SrY2P [R-3m], on the lattice of CaY2P | optB88-vdW | density of states within about 0.2 eV of the Fermi level: 1.031 states/eV per atom | mean Fermi velocity: 2.154 10⁵ m/s
Ga3P2Bi [P3m1] | vdW-DF | density of states within about 0.2 eV of the Fermi level: 0.161 states/eV per atom
ordered Hf0.25Zr0.25Ti0.5N [Pmm2] | DFT (LDA) | density of states within about 0.2 eV of the Fermi level: 0.282 states/eV per atom
PdNiLaAs2 [I-4m2], biaxially strained by +1% in the (110) plane | DFT (PBEsol) | density of states within about 0.2 eV of the Fermi level: 0.400 states/eV per atom | energy relative to the unstrained cell: 1.721 meV/atom | mean in-plane stress, positive in tension: 1.518 GPa